r2SCANh predicts that hexagonal Ga2SrO4 (space group P6_3, no. 173) has a theoretical least direct gap of 4.49 eV, a theoretical band gap with spin-orbit coupling of 4.49 eV, a density of 4.81 g/cm³ and an energy above competing phases of 18 meV/atom. Measurements on Ga2SrO4 (phase not stated) find an optical gap of 4.7 eV (optical absorption).